Calculated properties

DFT-HSE06 predicts that Zr substituting for Sc in La3ScZn4 [P4/mmm] (1 in 4) has a substitution energy E_sub of 0.32 eV.
DFT-HSE06 predicts that O incorporated on the S sublattice (O_S) (site 1 of 2) in Ag2HgSnS3Se [Cm, #8] (1 in 12) has a substitution energy E_sub of -0.19 eV.
PET-OMat-S (machine-learned potential) gives Sc6ZnTe2 (scandium zinc telluride) [P-62m, #189] a cell volume per atom of 22.6 Å³ per atom.
SCAN gives Cr12GaSn2 intermetallic [I4/m, #87] (remark: doubtful: it includes the strain energy of another functional's geometry) a mixing enthalpy with respect to I4/m Cr4Sn and I4/m Cr4Ga of 0.602 meV/atom.
DFT-r2SCAN gives ScGa2F9 [P-3m1] (remark: doubtful: two programs disagree under PBEsol) a cell volume per atom of 14.4 Å³ per atom.
PET-MAD-S 1.6 (machine-learned potential) predicts that Zn substituting for Ga (14-fold site) in ScRuGa3 [Pm-3m] (1 in 18) has a substitution energy E_sub of 0.15 eV.
DFT-HSE06 gives Cd8S6TeSe [Pm, #6] a ΔE_f of -0.70 eV atom⁻¹.
DFT (LDA) predicts that a (010)-oriented surface of Rb4IrO4 (rubidium iridium oxide) [C2/m, #12] (6.5 Å film) has a max. atomic spin moment m_s of 1.498 μB.
DFT-PBEsol predicts that a neutral Sn-on-Nb antisite in TiNb2Sn [P42/mmc] (32-atom cell, from the pure elements) has a ΔE_f of 0.09 eV.
DFT-PBEsol predicts that Pb incorporated on the Sn sublattice (Pb_Sn) in Mg2SnGeN4 [Pmn2_1, #31] (1 in 4) has a calculated widest band gap in the vicinity of the Fermi level of 1.179 eV and a calculated HOMO-LUMO energy gap ΔE_HL of 1.179 eV.
DFT-r2SCAN predicts that a (010)-oriented surface of Au2AgIn2 intermetallic [Pmmn, #59] (9.3 Å film) has a γ_surf of 0.71 J/m².
optPBE-vdW gives Sn3Ge4 [P-1] a N(E) within ~0.4 eV of E_F of 0.084 states/eV per atom.
DFT (LDA) predicts that a (101)-oriented surface of MgTi intermetallic [P4/nmm, #129] (16.4 Å film) (remark: doubtful: it includes the strain energy of another functional's geometry) has a γ_surf of 1.44 J/m².
DFT-r2SCAN gives Ca4Pt8Al5GaSi2 [C2, #5] (close pair) a shortest Ga···Ga pair distance d_min of 4.139 angstrom.
DFT-PBEsol gives Mo3Zn2N (molybdenum zinc nitride) [P4_132, #213] a lowest optical-branch frequency at the BZ center (negative for an imaginary mode) of 93.95 cm-1.
r2SCAN+SOC predicts that Cu incorporated on the Pt sublattice (Cu_Pt) (next to 1 Ge, 6 Pt and 3 Si) in Pt10GeSi4 [C2/m, #12] (10% Cu) has a N(E) within ~0.4 eV of E_F of 0.285 states/eV per atom.
r2SCAN+rVV10 gives a (001)-oriented surface of Y3Pt intermetallic [Pnma, #62] (16.1 Å film) an E_vac − E_F of 3.48 eV.
DFT-r2SCAN gives monoclinic AlNbO4 [C2/m] a cell volume per atom of 11.7 Å³ per atom.
MS1 predicts that a (110)-oriented surface of Mo4Cr5 intermetallic [I4/mmm, #139] (6.3 Å film) has a N(E) within ~0.2 eV of E_F of 1.055 states/eV per atom.
DFT-r2SCAN gives a neutral vacant Sb site (Va_Sb) (3-fold site) in Ca3Cu2Mn2Sb4 (calcium copper manganese antimonide) [P-3m1, #164] (33-atom cell) a N(E) within ~0.4 eV of E_F of 0.269 states/eV per atom, a M_tot per cell of 0.023 μB and a max. atomic spin moment m_s of 4.346 μB.
PET-OMat-S (machine-learned potential) predicts that Te incorporated on the Sb sublattice (Te_Sb) in Cu3SbSe4 [I-42m, #121] (1 in 4) has a substitution energy E_sub of 0.82 eV.
HISS gives the (10-10) surface of Hf3IrAu2Al3 [P-62m] (17.3 Å film) (remark: doubtful: it includes the strain energy of another functional's geometry) a γ_surf of 2.09 J/m².
r2SCAN+rVV10 predicts that Pb incorporated on the Bi sublattice (Pb_Bi) in copper bismuth oxide [P4/ncc, #130] (1 in 8) (remark: not the ground state) has a M_tot per cell of 3 μB and a max. atomic spin moment m_s of 0.591 μB.
DFT-HSE06 predicts that a (110)-oriented surface of Bi2OSF2 [Pmc2_1, #26] (3.4 Å film) (remark: doubtful: it includes the strain energy of another functional's geometry) has a γ_surf of 0.24 J/m².
BLYP predicts that a (010)-oriented surface of Sr2IrGe (strontium iridium germanide) [Amm2, #38] (11.8 Å film) (remark: doubtful: it includes the strain energy of another functional's geometry) has a γ_surf of 0.59 J/m².
DFT (LDA) gives Te incorporated on the I sublattice (Te_I) (site 2 of 4) in molybdenum triiodide [Pmmn, #59] (1 in 24) (remark: doubtful: it includes the strain energy of another functional's geometry) a substitution energy E_sub of -2.01 eV.
DFT (LDA) predicts that Mo2GaC MAX phase has a N(E) within ~0.4 eV of E_F of 0.592 states/eV per atom.
DFT-r2SCAN predicts that a neutral Mg vacancy (site 1 of 5) in Mg13Co [C2/m] (28-atom cell, Mg-rich) has a ΔE_f of 0.87 eV.
DFT-PBEsol gives a (010)-oriented surface of Ti4CoAl3 intermetallic [Cm, #8] (6.0 Å film) (remark: doubtful: the cells may differ in a second way, such as a distortion that only some of them made, so their differences needn't come from the stated change) an E_vac − E_F of 3.97 eV.
DFT-PBEsol predicts that Ba incorporated on the Cs sublattice (Ba_Cs) in CsRb3Cu2P2 (cesium rubidium copper phosphide) [Pm, #6] (1 in 4) (remark: doubtful) has a substitution energy E_sub of -0.04 eV.
DFT-r2SCAN gives Mo incorporated on the Ru sublattice (Mo_Ru) (8-fold site) in V4Ru3Co intermetallic [P4/mmm, #123] (1 in 12) a N(E) within ~0.4 eV of E_F of 0.933 states/eV per atom, a spin polarisation of the electronic states near the Fermi level of 50.24 %, a M_tot per cell of 15.17 μB and a max. atomic spin moment m_s of 1.515 μB.
PET-OMat-S (machine-learned potential) gives Co incorporated on the Cr sublattice (Co_Cr) in SrCrNiP2 (strontium chromium nickel phosphide) [I-4m2, #119] (1 in 5) a substitution energy E_sub of -0.22 eV.